| Formula | Space group | System | Method | Result |
|---|---|---|---|---|
| Ag5Y | P4/mmm | lattice fixed to that of Mg5Y | optB88-vdW | DOS within ~0.2 eV of EF 0.550 states/eV per atom |
| BaCuSi2P3 | P21/m | - | DFT-r2SCAN | lowest Γ-point phonon frequency excluding acoustic modes (imaginary reported as negative) 52.33 cm⁻¹; average ε∞ 9.549; n_avg (long-wavelength limit, mean over directions) 3.090 |